- LuLaCdSiO6 in #146: r2SCAN crystallographic density Dx 7.658 g cm⁻³, nearest-neighbor distance averaged over all atoms 1.943 Å, lattice parameter a 5.613 Å, lattice constant c 13.12 Å, mean distance d_avg of the 6 nearest atoms from the Cd site 2.274 Å
- MgIrCu2 in #123: r2SCAN crystallographic density Dx 10.74 g cm⁻³, nearest-neighbor distance averaged over all atoms 2.650 Å, lattice parameter a 3.783 Å, lattice constant c 3.712 Å, mean distance d_avg of the 12 nearest atoms from the Mg site 2.658 Å
- YTeF in #187: r2SCAN crystallographic density Dx 6.173 g cm⁻³, nearest-neighbor distance averaged over all atoms 2.651 Å, lattice parameter a 4.105 Å, lattice constant c 4.341 Å, mean distance d_avg of the 12 nearest atoms from the Te site 3.214 Å
- Zn3HgMgSe5 in #160: r2SCAN crystallographic density Dx 5.484 g cm⁻³, nearest-neighbor distance averaged over all atoms 2.485 Å, lattice parameter a 4.106 Å, lattice constant c 50.75 Å, mean distance d_avg of the 4 nearest atoms from the Se site 2.525 Å